Calculated properties

quartz-type gallium orthophosphate, (0001) plane strained biaxially by -2% by PBE -> strain normal to the (0001) plane 0.998 %